First-principles data

[HSE06 hybrid DFT] extra H atom at an interstitial site near the amorphous Y2O3/amorphous SiO2 interface, amorphous Y2O3 layer, 3.8 Å away from interface 1, bonded to 1 oxygen when the charge is +2 and to 3 yttrium when it is -1 (remark: one site in one model; a metastable level; includes a wider rearrangement of the stack; the H stays a proton, with its electrons on the stack's own atoms; not converged with the cell's size; its depth differs with its charge; this method missed its lab check): (0/-1) charge transition level above the VBM of amorphous Y2O3 = 2.29 eV, conduction band minimum of amorphous Y2O3 minus the (0/-1) charge transition level = 2.87 eV, (0/-1) charge transition level above the VBM of amorphous SiO2 = 3.85 eV, conduction band minimum of amorphous SiO2 minus the (0/-1) charge transition level = 3.63 eV